{"compound": "amorphous InGaZnO₄ surface model (OH coverage = 6.9 nm⁻²)", "system": "band of the antisymmetric C-H stretch of CH3 bonded to Al (2 modes per cell) at the reacting site after the step O-H* + O-AlMe2* → (O)2AlMe* + CH4 (earlier: AlMe3 monomer binds at O-H and loses Me as CH4), 1.2 nm² cell", "method": "DFT-PBEsol", "remark": "one small patch, and a learned potential made the glass; another conformer than in r2SCAN+rVV10; the product may have lower forms", "average bond length for the stretching mode [Å]": 1.104}
{"compound": "hydroxylated α-cristobalite SiO₂(101) (single silanols, 4.9 OH/nm²)", "system": "band of the symmetric Si-C stretch of CH3 bonded to Si (mixed with the symmetric Si-O stretch of O bonded to two Si; one mode per cell) at the reacting site before the step O-SiMe3* + MgCp2 → O-Mg(C5H5)* + Si(C5H5)Me3 (earlier: SiMe3(NMe2) binds at O-H and loses NMe2 as HNMe2), 1.6 nm² cell", "method": "DFT-PBEsol", "average bond length for the stretching mode [Å]": 1.864}